First-principles data

trigonal InGaTeO6 (P321) by r2SCAN+rVV10 => volume 11.2 Å³/atom